Calculated properties

Q: What does DFT (PBEsol) give for Mn2Fe5Ni7 [P4/mmm]?
A: The density of states within about 0.4 eV of the Fermi level is 1.034 states/eV per atom, the spin polarisation near the Fermi level is 5.18 % and the largest spin moment on one atom is 2.554 μB.

Q: What does HISS+SOC give for a (110)-oriented slab of AuBi (ca. 10 Å thick, outermost gold exchanged for palladium)?
A: The density of states within about 0.2 eV of the Fermi level is 0.449 states/eV per atom.

Task: estimate the WC result for Ni2InGa2 (10-10) [P-3m1] (slab thickness = 11.0 Å).
Answer: density of states within about 0.2 eV of the Fermi level 0.468 states/eV per atom

Task: estimate the r2SCAN meta-GGA result for Ti3VC3 (001) [Cmcm] (slab thickness = 4.3 Å).
Answer: density of states within about 0.2 eV of the Fermi level 0.355 states/eV per atom

Task: estimate the r2SCAN meta-GGA result for a (11-20)-oriented slab of Ti2SnN (≈8-Å-thick layer, indices in the ordered crystal's lattice basis).
Answer: density of states within about 0.2 eV of the Fermi level 0.579 states/eV per atom

Q: What does DD-r2SCANH give for a neutral O vacancy (site 1 of 4) in AsNbO4 [Pc] (24-atom cell)?
A: The calculated widest gap near the Fermi level is 2.381 eV and the calculated gap between filled and empty levels is 2.381 eV.

Q: What does r2SCAN+SOC give for the Bi_Sn defect in YZnSn [P63/mmc] (1 out of 12)?
A: The substitution energy is 0.56 eV.

Task: estimate the DFT (PBEsol) result for TaAu2Cu (110) [P4/mmm] (slab thickness = 4.1 Å).
Answer: surface energy 1.79 J/m²

Q: What does r2SCAN meta-GGA give for Pt substituting for Ir in IrN2 [P21/c] (1 in 12)?
A: The substitution energy is 0.98 eV.

Task: estimate the GAM result for Ba5Ga [P4/mmm].
Answer: density of states within about 0.2 eV of the Fermi level 1.461 states/eV per atom

Q: What does DFT (PBEsol) give for the As_Se defect (site 1 of 2) in MgZn5Se4Te2 [P31m] (1 out of 12)?
A: The substitution energy is 2.09 eV.

Task: estimate the DFT (PBEsol) result for CoCu7Pd [Imm2].
Answer: mean distance from Cu to its 12 nearest neighbours 2.544 Å

Task: estimate the HSEsol result for the (110) surface of BaCaAu2 [Fm-3m] (10.7 Å film).
Answer: work function 2.27 eV

Q: What does DFT (PBEsol) give for the neutral V_Cu defect (12-fold site) in Ag7Cu3 [R-3m] (periodic cell with 40 atoms)?
A: The density of states within about 0.4 eV of the Fermi level is 0.282 states/eV per atom.

Q: What does MACE-MPA-0 (machine-learned potential) give for a neutral Pt-on-Rh antisite in RhPtGa4 [P4/mmm] (48-atom cell, from the pure elements)?
A: The formation energy is -0.44 eV.

Q: What does r2SCAN meta-GGA give for the neutral In_i defect in ZnIn2SnO6 [R3] (40-atom host supercell, chemical potentials taken from the elemental phases) (remark: doubtful)?
A: The formation energy is 5.10 eV.

Task: estimate the DFT (PBEsol) result for a (100)-oriented slab of BaAu4As2 (≈12-Å-thick layer, indices in the ordered crystal's lattice basis).
Answer: density of states within about 0.2 eV of the Fermi level 0.329 states/eV per atom

Task: estimate the HSE06 hybrid DFT result for the neutral Pd_Ge defect (site 1 of 3) in La2Pd3TiGe4 [P-4m2] (periodic cell with 30 atoms).
Answer: density of states within about 0.4 eV of the Fermi level 0.387 states/eV per atom

Task: estimate the WC result for the (11-20) surface of TiCrC [R3m] (8.9 Å film).
Answer: work function 3.35 eV

Task: estimate the LAK result for Sc2ZrAlC [P4/mmm].
Answer: density of states within about 0.4 eV of the Fermi level 0.383 states/eV per atom

Task: estimate the DFT (PBEsol) result for IrNi4 [I4/m].
Answer: volume 11.1 Å³ per atom

Task: estimate the r2SCAN-L result for the neutral V_Al defect in Sc2FeAl4Si2 [I4/mmm] (36-atom host supercell, chemical potentials taken from the elemental phases) (remark: doubtful: it includes the strain energy of another functional's geometry).
Answer: formation energy 2.19 eV

Task: estimate the HSE12s result for Zr3Ti4NiSi8 [Pm] (remark: doubtful: the average over energy may be far from the value at the Fermi level itself, and can even change the other way).
Answer: density of states within about 0.4 eV of the Fermi level 0.337 states/eV per atom

Q: What does r2SCAN meta-GGA give for the neutral Ir_Zn defect (next to 4 Au, 2 Ir and 6 Zn) in IrAu2Zn5 [C2/m] (periodic cell with 32 atoms)?
A: The mean outward shift of the defect site's first shell of neighbours is -0.001 Å and the largest shift of a host atom is 0.170 Å.